{"compound": "diamond cubic Si", "space_group": "Fd3̄m", "system": "Cr at an interstitial site neighboring C on a lattice site, in its lowest form at each charge", "method": "r2SCAN meta-GGA", "lowest eigenvalue of the elastic dipole tensor in charge state 0 (positive for lattice expansion) [eV]": -12.5, "intermediate eigenvalue of the elastic dipole tensor in charge state 0 (positive for lattice expansion) [eV]": -10.1, "P_1 in the 0 charge state (elastic dipole principal values ordered P_1 ≥ P_2 ≥ P_3, positive for dilatation of the crystal) [eV]": 6.9}